Simulation summary

formula; space group; case; functional; result
tetragonal YPd4Si2(211) slab; P4_2/mnm; slab: large; RPBE; "adsorption energy of atomic hydrogen at the GGA-RPBE level -0.25 eV; CO adsorption energy using the revised PBE functional of Hammer, Hansen and Nørskov -1.057 eV; ΔE(*H) − ΔE(*CO) (GGA-RPBE) 0.81 eV"
ZrTaC; C2/m; (100) surface; RPBE; adsorption energy of atomic hydrogen at the GGA-RPBE level -1.288 eV
orthorhombic YPd6Hg5(010) slab; Cmmm; -; RPBE; adsorption energy of atomic hydrogen at the GGA-RPBE level 0.27 eV
Zr2InN; P63/mmc; (10-10) surface; RPBE; adsorption energy of atomic hydrogen at the GGA-RPBE level -0.568 eV